LDA run on rhombohedral Au4CuMg2Sn in #166, V_{Au}^× center (14-fold site), 32-atom cell, from the pure elements (remark: doubtful: it includes the strain energy of another functional's geometry) finished: E_form = 0.40 eV
r²SCAN run on trigonal Mg2S5Se3Zn6 in #156, Cu_{Zn} center (site 3 of 6), 1 in 18 finished: lattice constant a = 3.916 Å, cell length c = 25.79 Å, average distance from the dopant site to its 4 nearest neighbors = 2.352 Å, volumetric strain based on volume per atom = -0.469 %
BEEF-vdW run on CrSnO4 in I-4m2, (100) surface, 3.8 Å film finished: valence band maximum below the vacuum level = 6.34 eV
r²SCAN run on tetragonal HfMo4Ta5 in #123 finished: enthalpy of formation = -0.13 eV atom⁻¹
TASK run on hexagonal AgAu5 in #187, Ga_{Au} center (site 3 of 3), 2.22% Ga finished: average DOS within approximately ±0.4 eV of the Fermi level = 0.255 states/eV per atom
BEEF-vdW run on tetragonal AsSr2 in #139 (remark: doubtful: it includes the strain energy of another functional's geometry) finished: enthalpy of formation = -0.88 eV atom⁻¹
GGA-PBEsol run on Ba3RuFe2O9 in P-3m1 finished: bulk modulus K = 158 GPa
rMS-RPBEl run on orthorhombic In3Ir2RhTi2Zr in #38 (remark: doubtful: the average over energy may be far from the value at the Fermi level itself, and can even change the other way) finished: average DOS within approximately ±0.4 eV of the Fermi level = 0.491 states/eV per atom